Calculated properties

| Compound | Symmetry | System | Theory | Remark | Result |
|---|---|---|---|---|---|
| TiSn3O8 | Immm, No. 71 | v_O, site 8m at 0.24 0 0.19 | DD-RSH-CAM | further charges may be stable | transition level above valence band (+2/0) 3.56 eV; transition level below conduction band (+2/0) 1.36 eV |
| rutile germanium dioxide | P42/mnm, No. 136 | F_i migration, 1+ charge state | r2SCAN meta-GGA | - | migration barrier (along [1 -1 0]) 1.63 eV; upper bound on the migration barrier (in all three dimensions) 1.85 eV |
| rhombohedral lithium tantalate | R3c, No. 161 | Ag_i migration, 1+ charge state | HSE06 hybrid DFT | - | migration barrier (in all three dimensions) 2.02 eV |
| Ge2SiAs3 | C2/m, No. 12 | v_Ge, site 4i at 0.26 0 0.7, in the growth that favours it most | r²SCAN+rVV10 with HSE06 band edges | further charges may be stable | formation energy with Fermi level in mid gap 1.42 eV |
| quartz (silica) | P3221, No. 154 | C_Si, in the growth that favours it most | r²SCAN with HSE06 band edges | - | formation energy with Fermi level at valence band top (charge +1) 0.15 eV; formation energy with Fermi level at valence band top (charge 0) 2.17 eV; formation energy with Fermi level at valence band top (charge -1) 9.87 eV; formation energy with Fermi level at valence band top (charge -2) 16.65 eV |
| InF2 (100) | C2/c, No. 15 | terminated by half a layer of In over F, from the bulk band edges | r2SCAN meta-GGA | - | ionization energy 5.01 eV |
| GaAl3N4 | P-43m, No. 215 | Ga_Al, in the growth that favours it most | r²SCAN with HSE06 band edges | - | formation energy with Fermi level at valence band top (charge 0) 0.05 eV |
| indium(III) bromide | R-3, No. 148 | - | r²SCAN+rVV10 | - | layer thickness between outermost nuclei 3.11 Å; layer strain when freed 0.2 %; layer spacing in the crystal 6.30 Å; shortest contact between layers 3.89 Å |
| α-BaZn2As2 | - | H_i, in the growth that favours it most | r²SCAN with HSE06 band edges | - | formation energy with Fermi level in mid gap 1.55 eV |
| AlV3O9 | C2/c | interstitial O | r²SCAN with HSE06 band edges | - | zero phonon line (electron capture at charge +1) 2.09 eV; relaxation energy (electron capture at charge +1) 0.84 eV; emission peak if radiative (electron capture at charge +1) 1.25 eV; emission width at 300 K (electron capture at charge +1) 0.72 eV |
| Bi14Mo5O36 | C2, No. 5 | v_O, site 4c at 0.12 0.78 0.02, in the growth that favours it most | r²SCAN with HSE06 band edges | further charges may be stable | formation energy with Fermi level in mid gap 0.02 eV |
| C15 NbBe2 (100) | - | terminated by half a layer of Nb over 2 Be | r2SCAN meta-GGA | - | tensile surface stress averaged over directions 2.1 N/m |